DFT results

With r²SCAN+D3(BJ), we obtain for monoclinic HfZrTiS6 in #8 (-1.2% uniaxial strain along [010]) a volume of 21.3 Å³ per atom.

Calculations on cubic Y2CuPd in #225 with PET-MAD-S 1.6 (machine-learned potential) yield a volume of 21.1 Å³ per atom.